First-principles data

r2SCAN+rVV10 gives the reaction Ge-Se + HCl → Ge-Cl + H-Se of one molecule with one Ge-Se bond in amorphous GeSe (at one 2.55 Å bond picked for a low transition state, with the attacked Ge bonded to 2 Se, and the leaving Se to 2 Ge at an angle of 107° to the bond, in the product) (remark: a learned potential made the glass; the attacked bond doesn't fully break) a Ge–Se distance for the scissile bond (attacked to departing atom) of 2.76 Å, a distance of the molecule's chlorine atom from the attacked germanium atom of 2.32 Å, a d(Cl_molecule–H_transferred) of 2.87 Å and a separation between the departing selenium and the hydrogen being transferred of 1.48 Å.